Calculated properties

Within PBEsol, Ag$_2$Al$_2$O$_3$S (C2) is found to have a mean interatomic distance between sulfur and its 4 nearest neighbouring atoms of 2.401 Å and a mean interatomic distance between oxygen and its 4 nearest neighbouring atoms of 2.102 Å.